Task: estimate the HSE06 hybrid DFT result for FeSbO$_2$At [P2$_1$/m].
Answer: calculated minimum direct energy gap 1.85 eV and calculated E$_g$^SOC 1.68 eV

Q: What does r2SCAN+rVV10 give for CsGaSnTe$_3$ [Cmcm]?
A: The partial DOS of Ga 4s states at E$_F$ per eV and Ga atom is 0.035, the partial DOS of Ga 4p states at E$_F$ per eV and Ga atom is 0.017, the partial DOS of Sn 5s states at E$_F$ per eV and Sn atom is 0.067, the partial DOS of Sn 5p states at E$_F$ per eV and Sn atom is 0.038, the partial DOS of Te 5s states at E$_F$ per eV and Te atom is 0.00 and the partial DOS of Te 5p states at E$_F$ per eV and Te atom is 0.056.

Task: estimate the r2SCAN+rVV10 result for RbCuUSe4 [P21/m].
Answer: spontaneous magnetization 0.096 T and spin polarization ratio at the Fermi level 52 %

Task: estimate the r2SCAN+rVV10 shifted to the HSE06 gap result for C10H8N6O7 [P-1].
Answer: refractive index n at 40° from [010] (λ = 589 nm) 1.55, refractive index at 15° from [001] at a wavelength of 589 nm 2.16 and principal refractive index at 589 nm (34° from a) 2.33